First-principles data

- BiCoO3 (R3c), -2% biaxial strain in the (0001) plane: DFT (PBEsol) volume 10.7 Å³ per atom
- MgZnO2 (R-3m), +1.5% uniaxial strain along [11-20]: rigid-ion Morse (force field) energy relative to the unstrained structure 1.705 meV per atom, σ (uniaxial, tension positive) 3.876 GPa
- delta-titanium nitride, ε_biax = +2.4% in the (001) plane: MEAM (force field) min. optical phonon freq. at Γ (imag. as negative) 390.7 1/cm
- Cd1 S1 Se1 Zn1 (P3m1, #156): DFT (r2SCAN) (remark: without LO-TO splitting) highest Γ-point phonon frequency 299 1/cm
- Ba1 Hg1 Se2 (R-3m, #166): SevenNet-l3i5 (machine-learned potential) ΔHf -1.08 eV atom⁻¹
- Ca2 Cr1 O6 Ti1 (P4/mmm, #123): DFT (PBE) volume 11.2 Å³ per atom
- Cd3 Cu3 S5 Se1 (Cm, #8): DFT (PBEsol) density 5.051 g/cc, mean distance to the closest neighbouring atom 2.323 Å, unit-cell edge length a 19.55 Å, length of lattice vector b 3.853 Å, unit-cell edge length c 6.751 Å, lattice angle β of the conventional cell 97.27 degrees
- cubic gallium antimonide, ε_biax = +0.75% in the (110) plane: PET-OMat-S+D3(BJ) (machine-learned potential) min. optical phonon freq. at Γ (imag. as negative) 217.9 1/cm
- Mg2 S1 Te3 Zn2 (Pm, #6), ε_biax = -0.8% in the (001) plane: DFT (PBEsol) electron band mass 0.13 m₀
- Ga4 N1 P3 (P-43m, #215): DFT (PBE) ΔHf -0.29 eV atom⁻¹
- Al7 In1 (P4/mmm, #123): DFT (r2SCAN) volume 17.2 Å³ per atom
- Co1 Nb4 Si1 (P4/mcc, #124): DFT (PBEsol) mean density of states in a window of roughly ±0.4 eV centred on EF 0.905 states/eV per atom